Task: estimate the r2SCAN+rVV10 result for C5H5Cl2CuNO [P21/c, No. 14].
Answer: ⟨V_Bader⟩(N) 9.3 Å³, ⟨V_Bader⟩(H) 5.8 Å³, ⟨V_Bader⟩(Cu) 11.4 Å³, ⟨V_Bader⟩(C) 10.8 Å³, ⟨V_Bader⟩(O) 11.8 Å³ and ⟨V_Bader⟩(Cl) 31.3 Å³

Task: estimate the r2SCAN+rVV10 result for C18H22NiO14 [P-1, No. 2].
Answer: electron effective mass along a 2.1 mₑ and electron effective mass at 6° from the b axis 8.4 mₑ

Task: estimate the DFT-HSE06 result for NdSmGeBr2 [P3m1, No. 156] (remark: 4f levels left out).
Answer: calculated minimum direct band gap 0.75 eV

Task: estimate the DFT-r2SCAN result for ruthenium arsenide (RuAs) [Pnma, No. 62].
Answer: average on-site plus induced spin moment μs per Ru 0.32 Bohr magnetons

Task: estimate the DFT-r2SCAN result for Sc5Ge2Se2 [Cmce].
Answer: Sc–Ge nearest-neighbor distance 2.73 Å and Sc–Se nearest-neighbor distance 2.76 Å

Q: What does r2SCAN+U give for CsFeIrO6 [P312, No. 149]?
A: The magnitude of the spin contribution to the iron magnetic moment in the presence of SOC is 3.79 Bohr magnetons and the magnitude of the spin contribution to the iridium magnetic moment in the presence of SOC is 0.29 Bohr magnetons.

Q: What does r2SCAN+rVV10 give for Ba6PN2 [C2/m]?
A: The heat of formation is -0.7 eV/atom.

Q: What does DFT-r2SCAN give for Mg6Ag5Au [Cmmm, No. 65]?
A: The average net Bader charge per Mg atom is 1.56 e, the average net Bader charge per Ag atom is -1.45 e and the average net Bader charge per Au atom is -2.15 e.

Q: What does r2SCAN+rVV10 give for Er5Sb3 [P63/mcm, No. 193]?
A: The Drude plasma frequency is 2.75 eV, the root mean square (RMS) electron velocity on the Fermi surface is 3.34 ×10⁵ m/s, the ρ0λ product is 24.1 ×10⁻¹⁶ Ω m², the plasma frequency along the direction where it is lowest is 2.28 eV, the largest principal plasma frequency is 3.50 eV and the product of resistivity and electron mean free path along the most favourable axis is 16.2 ×10⁻¹⁶ Ω m².

Task: estimate the r2SCAN+rVV10 result for InSb2S4Cl [C2/m, No. 12].
Answer: electric field gradient Vzz at In -8.19 ×10²¹ V/m², ηQ(In) 0.62, magnitude of CQ(In) 153 MHz, maximum indium nuclear quadrupole resonance (NQR) frequency 24.7 MHz, electric field gradient Vzz at Cl -7.03 ×10²¹ V/m² and ηQ(Cl) 0.53

Q: What does DFT-HSE06 give for Zn2SnGeN4 [Pmn21, No. 31]?
A: The calculated minimum direct band gap is 1.94 eV, the calculated band gap in the presence of spin-orbit coupling is 1.94 eV and the calculated minimum vertical band gap in the presence of SOC is 1.94 eV.

Task: estimate the DFT-r2SCAN result for HoErY2N4 [P2/m, No. 10].
Answer: me*[010] 0.20 mₑ, effective electron mass m*e (∥ [10−1]) 0.21 mₑ and effective electron mass m*e (∥ [101]) 0.22 mₑ

Q: What does DFT-r2SCAN give for Co3NiPt4 [I4/mmm, No. 139]?
A: The small-sphere absorption in water over the 400–700 nm range is 12 μm²/μm³ and the small-sphere absorption in water over the 700–1350 nm range is 4.1 μm²/μm³.

Q: What does DFT-r2SCAN give for Pt2AuGa2 [P4/mbm, No. 127]?
A: The ⟨V_Bader⟩(Pt) is 18.7 Å³, the ⟨V_Bader⟩(Au) is 19.1 Å³ and the ⟨V_Bader⟩(Ga) is 11.0 Å³.

Task: estimate the DFT-r2SCAN result for CePt2Al2 [P4/nmm, No. 129].
Answer: heat of formation -1.2 eV/atom

Task: estimate the DFT-r2SCAN result for CaIrGa3 [I4mm, No. 107].
Answer: heat of formation -0.6 eV/atom